DFT results

Calculations on CaPbTi2O6 in Amm2 with r2SCAN yield an energy above hull of 13 meV/atom, a cohesive energy of 6.11 eV/atom, a density of 5.72 g/cm³ and a formation energy with spin-orbit coupling of -2.952 eV/atom.
With r2SCAN+rVV10, we obtain for C12H16N2O4 in P21/c an energy above hull of 152 meV/atom, a cohesive energy of 4.77 eV/atom and a density of 1.50 g/cm³.